DFT results

rev-vdW-DF2 gives subsurface interstitial S under the Ta(110) surface (1.6 S atoms/nm², most stable site 2.15 to 4.3 Å deep) a h_S above the clean-surface top atomic plane of -3.34 Å, a nearest-neighbor S–Ta distance of 2.25 Å and a Bader charge on S of -1.50 e.